{"compound": "amorphous SiO₂ with Si-bound CH₃ groups at an areal density of 4.1 nm⁻²", "system": "reaction Hf(MeCp)2Me(OMe) → Hf(MeCp)2(OMe)* + Me* (opening one of the surface's Si-O bonds; Hf(MeCp)2Me(OMe) = methoxo(methyl)bis(methylcyclopentadienyl)hafnium), 1.45 nm² cell, gas at 10 Pa", "method": "transition-state theory on ωB97M-V//r²SCAN+rVV10", "remark": "r2SCAN+rVV10 missed its lab check on sticking probabilities; a lower path may exist; may include the release of crowding strain; one patch of a glass that a learned potential made; the slab may have a lower form", "log10 of the net rate per site in s⁻¹ at 150 °C, for this reaction in the absence of competing ones": -18.8, "log10 of the net rate per site in s⁻¹ at 250 °C, for this reaction in the absence of competing ones": -16.0, "log10 of the net rate per site in s⁻¹ at 350 °C, for this reaction in the absence of competing ones": -14.0, "log10 of the net rate per site in s⁻¹ at 450 °C, for this reaction in the absence of competing ones": -12.6}
{"compound": "amorphous Si₃N₄ with surface densities of 4.3 NH₂ and 4.3 NH per nm²", "system": "reaction N-H* + Ru(EtCp)2 → N-Ru(EtCp)* + EtCpH (Ru(EtCp)2 = bis(ethylcyclopentadienyl)ruthenium) at a full inhibitor layer of dichlorodimethylsilane (bound by SiMe2Cl2 + H* → SiC2H6Cl* + HCl; 2.6 per nm²), 1.16 nm² cell, gas at 10 Pa", "method": "transition-state theory on HSE06-D3(BJ)//r²SCAN+rVV10", "remark": "not checked against measurements; a higher saddle may lie on the way; an unconfirmed saddle; its edge-sharing tetrahedra may be unusually reactive; one patch of a glass that a learned potential made; the separated products may be too high; the slab has a lower form; with estimated vibrations", "log10 of the net rate per site in s⁻¹ at 150 °C, for this reaction in the absence of competing ones": -42.8, "log10 of the net rate per site in s⁻¹ at 250 °C, for this reaction in the absence of competing ones": -34.9, "log10 of the net rate per site in s⁻¹ at 350 °C, for this reaction in the absence of competing ones": -29.5}